{"formula": "SrRhGa4", "sg": "Pmma", "xc": "r²SCAN", "median phonon energy weighted by contribution to the resistivity at 77 K [meV]": 10}
{"formula": "CuSbS3", "sg": "R-3", "xc": "r2SCAN + spin-orbit coupling", "remark": "The undoped crystal's own electrons and holes change the coefficient by 10 μV/K or more up to 10¹⁸ per cm³ at 300 K, up to 10¹⁹ at 600 K and up to 10²⁰ at 900 K, and the second set's often at heavier doping and lower temperature too. Those values, of which some even have their sign reversed, hang on the gap, and on giving electrons and holes the same relaxation time. r2SCAN usually makes a gap too narrow. HSE06 gives these bands a gap of 0.86 eV", "undoped a-axis Seebeck coefficient at 300 K [μV K⁻¹]": -300, "undoped a-axis Seebeck coefficient at 600 K [μV K⁻¹]": -113, "undoped a-axis Seebeck coefficient at 900 K [μV K⁻¹]": -42, "undoped thermopower at 300 K with ∇T along c [μV K⁻¹]": -508, "undoped thermopower at 600 K with ∇T along c [μV K⁻¹]": -313, "undoped thermopower at 900 K with ∇T along c [μV K⁻¹]": -248}
{"formula": "Ba2FeScO5", "sg": "P21/m", "case": "600 K", "xc": "r2SCAN+U", "median mean free path of heat carriers [nm]": 7.8, "median speed of heat-carrying phonons [km s⁻¹]": 2.7, "median lifetime of heat-carrying phonons [ps]": 2.7}
{"formula": "PbFCl-type NdSeF", "case": "holes in the valence band", "xc": "HSE", "S at carrier concentration 1e+18 cm⁻³ and T = 600 K [μV K⁻¹]": 628, "S at carrier concentration 1e+19 cm⁻³ and T = 600 K [μV K⁻¹]": 430, "S at carrier concentration 1e+20 cm⁻³ and T = 600 K [μV K⁻¹]": 234, "S at carrier concentration 1e+21 cm⁻³ and T = 600 K [μV K⁻¹]": 66}
{"formula": "CaS2O7 (calcium pyrosulfate)", "sg": "P-1", "xc": "r²SCAN", "F_vib(50 K) [meV atom⁻¹]": 95, "F_vib(100 K) [meV atom⁻¹]": 93, "F_vib(200 K) [meV atom⁻¹]": 82, "F_vib(298 K) [meV atom⁻¹]": 65, "F_vib(600 K) [meV atom⁻¹]": -18, "F_vib(1000 K) [meV atom⁻¹]": -177}
{"formula": "MgCd2O3", "sg": "Cmc21", "xc": "r²SCAN", "remark": "signs depend on the cell's orientation", "d15 coefficient [pC/N]": -14.7, "d24 coefficient [pC/N]": -14.2, "d31 coefficient [pC/N]": -17.4, "d32 coefficient [pC/N]": -18.4, "d33 coefficient [pC/N]": 43.4}
{"formula": "Sr2Hf3O8", "sg": "C2/m", "case": "conduction-band electrons", "xc": "HSE06 + spin-orbit coupling", "peak thermoelectric power factor per relaxation time at 300 K [×10¹⁰ W/(m K² s)]": 10, "peak thermoelectric power factor per relaxation time at 600 K [×10¹⁰ W/(m K² s)]": 27, "peak thermoelectric power factor per relaxation time at 900 K [×10¹⁰ W/(m K² s)]": 44}
{"formula": "LiCa3RuO6", "sg": "R-3c", "xc": "r²SCAN", "first moment of the normalized lithium partial phonon density of states [cm^-1]": 293, "first moment of the normalized calcium partial phonon density of states [cm^-1]": 218, "first moment of the normalized ruthenium partial phonon density of states [cm^-1]": 270, "first moment of the normalized oxygen partial phonon density of states [cm^-1]": 394}
{"formula": "foordite tin niobate", "case": "O 1s", "xc": "HSE", "EB referred to the valence-band maximum (VBM) [eV]": 528.17}
{"formula": "Nb3Au2", "sg": "I4/mmm", "xc": "r²SCAN", "total e–ph coupling constant": 0.49, "Σλ_ν/λ for the three lowest phonon branches (ν = 1–3) [%]": 25, "superconducting critical temperature Tc [K]": 1.1, "superconducting Tc from anisotropic theory [K]": 1.3, "McMillan Tc [K]": 1.2, "Allen–Dynes Tc [K]": 1.3}
{"formula": "Ag2CdGeS4", "sg": "Pna21", "xc": "r²SCAN", "max. EO coefficient rij [pm/V]": 4.11, "maximum electro-optic figure of merit n³r [pm/V]": 66.9, "max. EO figure of merit n³r/εr (εr parallel to the field) [pm/V]": 7.12}
{"formula": "Ba4Sb2O", "sg": "I4mm", "case": "300 K", "xc": "r2SCAN+rVV10", "frequency at which the normalised accumulated lattice thermal conductivity reaches 50% [cm^-1]": 31, "frequency at which the normalised accumulated lattice thermal conductivity reaches 90% [cm^-1]": 125}
{"formula": "Rb2Se3", "sg": "Cmc21", "xc": "HSE06 + spin-orbit coupling", "relaxation-time-normalized electrical conductivity of the undoped crystal at 900 K [×10¹⁸ per Ω m s]": 0.0010}
{"formula": "Sm2O2Se", "sg": "P-3m1", "case": "holes in the valence band", "xc": "HSE", "S at carrier concentration 1e+18 cm⁻³ and T = 300 K [μV K⁻¹]": 571, "S at carrier concentration 1e+19 cm⁻³ and T = 300 K [μV K⁻¹]": 373, "S at carrier concentration 1e+20 cm⁻³ and T = 300 K [μV K⁻¹]": 186, "S at carrier concentration 1e+21 cm⁻³ and T = 300 K [μV K⁻¹]": 48}
{"formula": "Nb2RuPtSn2", "sg": "I-42d", "xc": "r²SCAN", "band center of the strongest IR absorption [cm^-1]": 235, "IR intensity of the most intense mode [km/mol]": 1043, "sum of IR intensities [km/mol]": 3402, "ωLO,max [cm^-1]": 267}
{"formula": "monoclinic potassium hexabromotellurate", "xc": "r2SCAN+rVV10", "mass-specific isochoric heat capacity at 298 K [J g⁻¹ K⁻¹]": 0.320}
{"formula": "Sm2BiO2", "sg": "I4/mmm", "xc": "r²SCAN", "percent expansion of the a axis for 1% volume expansion": 0.27, "Δc/c0 in percent at a ΔV/V0 of 1%": 0.45}
{"formula": "CuZnGaSe3", "sg": "Cm", "xc": "r2SCAN + spin-orbit coupling", "remark": "The undoped crystal's own electrons and holes change the coefficient by 10 μV/K or more up to 10¹⁸ per cm³ at 600 K and up to 10¹⁹ at 900 K, and the second set's often at heavier doping and lower temperature too. Those values, of which some even have their sign reversed, hang on the gap, and on giving electrons and holes the same relaxation time. r2SCAN usually makes a gap too narrow. HSE06 gives these bands a gap of 1.17 eV", "thermopower S at 300 K (undoped, direction of third-highest electrical conductivity) [μV K⁻¹]": -730, "thermopower S at 600 K (undoped, direction of third-highest electrical conductivity) [μV K⁻¹]": -384, "thermopower S at 900 K (undoped, direction of third-highest electrical conductivity) [μV K⁻¹]": -279}
{"formula": "Ca2BiScO6", "sg": "P21/c", "case": "600 K", "xc": "r²SCAN", "phonon thermal conductivity along the a axis [W m⁻¹ K⁻¹]": 2.2, "κL,b [W m⁻¹ K⁻¹]": 2.2, "κ_lat (c axis) [W m⁻¹ K⁻¹]": 2.4}
{"formula": "SrZnOS (strontium zinc oxysulfide)", "sg": "Cmc21", "xc": "r²SCAN", "ε(0)": 9.9}
{"formula": "Sr2Nb2O7", "sg": "Cmcm", "case": "holes", "xc": "HSE06 + spin-orbit coupling", "S at carrier concentration 1e+18 cm⁻³ and T = 300 K [μV K⁻¹]": 717, "S at carrier concentration 1e+19 cm⁻³ and T = 300 K [μV K⁻¹]": 519, "S at carrier concentration 1e+20 cm⁻³ and T = 300 K [μV K⁻¹]": 320, "S at carrier concentration 1e+21 cm⁻³ and T = 300 K [μV K⁻¹]": 125}
{"formula": "calcite-type scandium borate", "xc": "r²SCAN", "ωLO,max [cm^-1]": 1383}
{"formula": "Ba3AlS4Br", "sg": "Pnma", "case": "300 K", "xc": "r2SCAN+rVV10", "phonon thermal conductivity along the a axis [W m⁻¹ K⁻¹]": 0.80, "κL,b [W m⁻¹ K⁻¹]": 0.96, "κ_lat (c axis) [W m⁻¹ K⁻¹]": 0.84}
{"formula": "KHoBeF6", "sg": "P21/m", "case": "F 1s, reference: LiF, in space group 225", "xc": "r²SCAN", "core-electron binding energy shift (ΔCEBE) [eV]": 0.00, "core-level shift excluding final-state screening [eV]": 0.28, "final-state contribution to the core-level shift [eV]": -0.29}